Calculated properties

gaseous Au(N2), name: (dinitrogen)gold | binary-encounter-Bethe (BEB) theory on G0W0 levels//ωB97X-D3(BJ) (remark: not checked against measurements) | electron-impact ionization rate coefficient (Maxwellian electrons, kT = 2 eV) 3.9e-16 m³/s | electron-impact ionization rate coefficient (Maxwellian electrons, kT = 3 eV) 2.8e-15 m³/s | electron-impact ionization rate coefficient (Maxwellian electrons, kT = 5 eV) 1.6e-14 m³/s | electron-impact ionization rate coefficient (Maxwellian electrons, kT = 10 eV) 7.5e-14 m³/s
gaseous V(O)Me2, name: dimethyloxovanadium | binary-encounter-Bethe (BEB) theory on G0W0 levels//ωB97X-D3(BJ) (remark: not checked against measurements) | electron-impact ionization rate coefficient (Maxwellian electrons, kT = 2 eV) 3e-16 m³/s | electron-impact ionization rate coefficient (Maxwellian electrons, kT = 3 eV) 2.5e-15 m³/s | electron-impact ionization rate coefficient (Maxwellian electrons, kT = 5 eV) 1.6e-14 m³/s | electron-impact ionization rate coefficient (Maxwellian electrons, kT = 10 eV) 8.4e-14 m³/s
gaseous SiCl4(PMe3), name: tetrachloro(trimethylphosphine)silicon | binary-encounter-Bethe (BEB) theory on G0W0 levels//ωB97X-D3(BJ) (remark: not checked against measurements) | electron-impact ionization rate coefficient (Maxwellian electrons, kT = 2 eV) 6.8e-16 m³/s | electron-impact ionization rate coefficient (Maxwellian electrons, kT = 3 eV) 6e-15 m³/s | electron-impact ionization rate coefficient (Maxwellian electrons, kT = 5 eV) 4.1e-14 m³/s | electron-impact ionization rate coefficient (Maxwellian electrons, kT = 10 eV) 2.2e-13 m³/s
gaseous CdS, name: cadmium monosulfide | binary-encounter-Bethe (BEB) theory on G0W0 levels//ωB97X-D3(BJ) (remark: not checked against measurements) | electron-impact ionization rate coefficient (Maxwellian electrons, kT = 2 eV) 1.1e-15 m³/s | electron-impact ionization rate coefficient (Maxwellian electrons, kT = 3 eV) 6.1e-15 m³/s | electron-impact ionization rate coefficient (Maxwellian electrons, kT = 5 eV) 2.7e-14 m³/s | electron-impact ionization rate coefficient (Maxwellian electrons, kT = 10 eV) 1e-13 m³/s
gaseous Ru(allyl)(CO)3, name: (allyl)tricarbonylruthenium | binary-encounter-Bethe (BEB) theory on G0W0 levels//ωB97X-D3(BJ) (remark: not checked against measurements) | electron-impact ionization rate coefficient (Maxwellian electrons, kT = 2 eV) 8.7e-16 m³/s | electron-impact ionization rate coefficient (Maxwellian electrons, kT = 3 eV) 5.6e-15 m³/s | electron-impact ionization rate coefficient (Maxwellian electrons, kT = 5 eV) 3.2e-14 m³/s | electron-impact ionization rate coefficient (Maxwellian electrons, kT = 10 eV) 1.6e-13 m³/s
gaseous SiH3(CH2SiMe3), name: (trimethylsilylmethyl)silane | binary-encounter-Bethe (BEB) theory on G0W0 levels//ωB97X-D3(BJ) (remark: not checked against measurements) | electron-impact ionization rate coefficient (Maxwellian electrons, kT = 2 eV) 4e-16 m³/s | electron-impact ionization rate coefficient (Maxwellian electrons, kT = 3 eV) 3.8e-15 m³/s | electron-impact ionization rate coefficient (Maxwellian electrons, kT = 5 eV) 2.7e-14 m³/s | electron-impact ionization rate coefficient (Maxwellian electrons, kT = 10 eV) 1.5e-13 m³/s
gaseous YI3, name: yttrium triiodide | binary-encounter-Bethe (BEB) theory on G0W0 levels//ωB97X-D3(BJ) (remark: not checked against measurements) | electron-impact ionization rate coefficient (Maxwellian electrons, kT = 2 eV) 1.2e-15 m³/s | electron-impact ionization rate coefficient (Maxwellian electrons, kT = 3 eV) 8.7e-15 m³/s | electron-impact ionization rate coefficient (Maxwellian electrons, kT = 5 eV) 4.8e-14 m³/s | electron-impact ionization rate coefficient (Maxwellian electrons, kT = 10 eV) 2e-13 m³/s
gaseous GaCp, name: (cyclopentadienyl)gallium | binary-encounter-Bethe (BEB) theory on G0W0 levels//ωB97X-D3(BJ) (remark: not checked against measurements) | electron-impact ionization rate coefficient (Maxwellian electrons, kT = 2 eV) 8.1e-16 m³/s | electron-impact ionization rate coefficient (Maxwellian electrons, kT = 3 eV) 5.1e-15 m³/s | electron-impact ionization rate coefficient (Maxwellian electrons, kT = 5 eV) 2.7e-14 m³/s | electron-impact ionization rate coefficient (Maxwellian electrons, kT = 10 eV) 1.2e-13 m³/s
gaseous NbCl5(SMe2), name: pentachloro(dimethyl sulfide)niobium | binary-encounter-Bethe (BEB) theory on G0W0 levels//ωB97X-D3(BJ) (remark: not checked against measurements) | electron-impact ionization rate coefficient (Maxwellian electrons, kT = 2 eV) 7.2e-16 m³/s | electron-impact ionization rate coefficient (Maxwellian electrons, kT = 3 eV) 6.5e-15 m³/s | electron-impact ionization rate coefficient (Maxwellian electrons, kT = 5 eV) 4.5e-14 m³/s | electron-impact ionization rate coefficient (Maxwellian electrons, kT = 10 eV) 2.3e-13 m³/s
gaseous SiMe3(OAc), name: (acetato)trimethylsilane | binary-encounter-Bethe (BEB) theory on G0W0 levels//ωB97X-D3(BJ) (remark: not checked against measurements) | electron-impact ionization rate coefficient (Maxwellian electrons, kT = 2 eV) 2.8e-16 m³/s | electron-impact ionization rate coefficient (Maxwellian electrons, kT = 3 eV) 2.9e-15 m³/s | electron-impact ionization rate coefficient (Maxwellian electrons, kT = 5 eV) 2.2e-14 m³/s | electron-impact ionization rate coefficient (Maxwellian electrons, kT = 10 eV) 1.3e-13 m³/s
gaseous SeH, name: selenium monohydride | binary-encounter-Bethe (BEB) theory on G0W0 levels//ωB97X-D3(BJ) (remark: not checked against measurements) | electron-impact ionization rate coefficient (Maxwellian electrons, kT = 2 eV) 2.4e-16 m³/s | electron-impact ionization rate coefficient (Maxwellian electrons, kT = 3 eV) 1.7e-15 m³/s | electron-impact ionization rate coefficient (Maxwellian electrons, kT = 5 eV) 9.8e-15 m³/s | electron-impact ionization rate coefficient (Maxwellian electrons, kT = 10 eV) 4.3e-14 m³/s
gaseous TiCpF2, name: (cyclopentadienyl)difluorotitanium | binary-encounter-Bethe (BEB) theory on G0W0 levels//ωB97X-D3(BJ) (remark: not checked against measurements) | electron-impact ionization rate coefficient (Maxwellian electrons, kT = 2 eV) 4.1e-16 m³/s | electron-impact ionization rate coefficient (Maxwellian electrons, kT = 3 eV) 3.1e-15 m³/s | electron-impact ionization rate coefficient (Maxwellian electrons, kT = 5 eV) 2e-14 m³/s | electron-impact ionization rate coefficient (Maxwellian electrons, kT = 10 eV) 1.1e-13 m³/s
gaseous SiF2BrI, name: bromodifluoroiodosilane | binary-encounter-Bethe (BEB) theory on G0W0 levels//ωB97X-D3(BJ) (remark: not checked against measurements) | electron-impact ionization rate coefficient (Maxwellian electrons, kT = 2 eV) 3.1e-16 m³/s | electron-impact ionization rate coefficient (Maxwellian electrons, kT = 3 eV) 2.7e-15 m³/s | electron-impact ionization rate coefficient (Maxwellian electrons, kT = 5 eV) 1.8e-14 m³/s | electron-impact ionization rate coefficient (Maxwellian electrons, kT = 10 eV) 9.5e-14 m³/s
gaseous In(NHMe), name: (methylamido)indium | binary-encounter-Bethe (BEB) theory on G0W0 levels//ωB97X-D3(BJ) (remark: not checked against measurements) | electron-impact ionization rate coefficient (Maxwellian electrons, kT = 2 eV) 7.4e-16 m³/s | electron-impact ionization rate coefficient (Maxwellian electrons, kT = 3 eV) 4.2e-15 m³/s | electron-impact ionization rate coefficient (Maxwellian electrons, kT = 5 eV) 2.1e-14 m³/s | electron-impact ionization rate coefficient (Maxwellian electrons, kT = 10 eV) 8.7e-14 m³/s
gaseous SnH3(NHMe), name: trihydrido(methylamido)tin | binary-encounter-Bethe (BEB) theory on G0W0 levels//ωB97X-D3(BJ) (remark: not checked against measurements) | electron-impact ionization rate coefficient (Maxwellian electrons, kT = 2 eV) 3.4e-16 m³/s | electron-impact ionization rate coefficient (Maxwellian electrons, kT = 3 eV) 2.7e-15 m³/s | electron-impact ionization rate coefficient (Maxwellian electrons, kT = 5 eV) 1.7e-14 m³/s | electron-impact ionization rate coefficient (Maxwellian electrons, kT = 10 eV) 8.3e-14 m³/s
gaseous TiCl, name: titanium monochloride | binary-encounter-Bethe (BEB) theory on G0W0 levels//ωB97X-D3(BJ) (remark: not checked against measurements) | electron-impact ionization rate coefficient (Maxwellian electrons, kT = 2 eV) 8.8e-16 m³/s | electron-impact ionization rate coefficient (Maxwellian electrons, kT = 3 eV) 4.7e-15 m³/s | electron-impact ionization rate coefficient (Maxwellian electrons, kT = 5 eV) 2.1e-14 m³/s | electron-impact ionization rate coefficient (Maxwellian electrons, kT = 10 eV) 8.2e-14 m³/s
gaseous Si(vinyl)3, name: trivinylsilicon | binary-encounter-Bethe (BEB) theory on G0W0 levels//ωB97X-D3(BJ) (remark: not checked against measurements) | electron-impact ionization rate coefficient (Maxwellian electrons, kT = 2 eV) 1.1e-15 m³/s | electron-impact ionization rate coefficient (Maxwellian electrons, kT = 3 eV) 6.2e-15 m³/s | electron-impact ionization rate coefficient (Maxwellian electrons, kT = 5 eV) 3.3e-14 m³/s | electron-impact ionization rate coefficient (Maxwellian electrons, kT = 10 eV) 1.5e-13 m³/s
gaseous Se(NH2)(NEtMe), name: amido(ethylmethylamido)selenium | binary-encounter-Bethe (BEB) theory on G0W0 levels//ωB97X-D3(BJ) (remark: not checked against measurements) | electron-impact ionization rate coefficient (Maxwellian electrons, kT = 2 eV) 7.9e-16 m³/s | electron-impact ionization rate coefficient (Maxwellian electrons, kT = 3 eV) 5.3e-15 m³/s | electron-impact ionization rate coefficient (Maxwellian electrons, kT = 5 eV) 3e-14 m³/s | electron-impact ionization rate coefficient (Maxwellian electrons, kT = 10 eV) 1.4e-13 m³/s
gaseous NiCl(NH2), name: amidochloronickel | binary-encounter-Bethe (BEB) theory on G0W0 levels//ωB97X-D3(BJ) (remark: not checked against measurements) | electron-impact ionization rate coefficient (Maxwellian electrons, kT = 2 eV) 2.2e-16 m³/s | electron-impact ionization rate coefficient (Maxwellian electrons, kT = 3 eV) 1.9e-15 m³/s | electron-impact ionization rate coefficient (Maxwellian electrons, kT = 5 eV) 1.2e-14 m³/s | electron-impact ionization rate coefficient (Maxwellian electrons, kT = 10 eV) 6.3e-14 m³/s
gaseous LiF, name: lithium fluoride | binary-encounter-Bethe (BEB) theory on G0W0 levels//ωB97X-D3(BJ) (remark: not checked against measurements) | electron-impact ionization rate coefficient (Maxwellian electrons, kT = 2 eV) 7.3e-17 m³/s | electron-impact ionization rate coefficient (Maxwellian electrons, kT = 3 eV) 6.6e-16 m³/s | electron-impact ionization rate coefficient (Maxwellian electrons, kT = 5 eV) 4.4e-15 m³/s | electron-impact ionization rate coefficient (Maxwellian electrons, kT = 10 eV) 2.2e-14 m³/s
gaseous WCl5(NMe3), name: pentachloro(trimethylamine)tungsten | binary-encounter-Bethe (BEB) theory on G0W0 levels//ωB97X-D3(BJ) (remark: not checked against measurements) | electron-impact ionization rate coefficient (Maxwellian electrons, kT = 2 eV) 8.2e-16 m³/s | electron-impact ionization rate coefficient (Maxwellian electrons, kT = 3 eV) 7e-15 m³/s | electron-impact ionization rate coefficient (Maxwellian electrons, kT = 5 eV) 4.7e-14 m³/s | electron-impact ionization rate coefficient (Maxwellian electrons, kT = 10 eV) 2.4e-13 m³/s
gaseous TeH(NiPr2), name: (diisopropylamido)hydridotellurium | binary-encounter-Bethe (BEB) theory on Hartree-Fock orbitals with an ωB97M-V threshold (remark: not checked against measurements) | electron-impact ionization rate coefficient (Maxwellian electrons, kT = 2 eV) 1.1e-15 m³/s | electron-impact ionization rate coefficient (Maxwellian electrons, kT = 3 eV) 6.9e-15 m³/s | electron-impact ionization rate coefficient (Maxwellian electrons, kT = 5 eV) 3.8e-14 m³/s | electron-impact ionization rate coefficient (Maxwellian electrons, kT = 10 eV) 1.8e-13 m³/s
gaseous RhBr(CO)2, name: bromodicarbonylrhodium | binary-encounter-Bethe (BEB) theory on G0W0 levels//ωB97X-D3(BJ) (remark: not checked against measurements) | electron-impact ionization rate coefficient (Maxwellian electrons, kT = 2 eV) 5.7e-16 m³/s | electron-impact ionization rate coefficient (Maxwellian electrons, kT = 3 eV) 4.2e-15 m³/s | electron-impact ionization rate coefficient (Maxwellian electrons, kT = 5 eV) 2.4e-14 m³/s | electron-impact ionization rate coefficient (Maxwellian electrons, kT = 10 eV) 1.2e-13 m³/s
gaseous HfBr2, name: hafnium dibromide | binary-encounter-Bethe (BEB) theory on G0W0 levels//ωB97X-D3(BJ) (remark: not checked against measurements; spin-contaminated) | electron-impact ionization rate coefficient (Maxwellian electrons, kT = 2 eV) 9.6e-16 m³/s | electron-impact ionization rate coefficient (Maxwellian electrons, kT = 3 eV) 6e-15 m³/s | electron-impact ionization rate coefficient (Maxwellian electrons, kT = 5 eV) 3.1e-14 m³/s | electron-impact ionization rate coefficient (Maxwellian electrons, kT = 10 eV) 1.3e-13 m³/s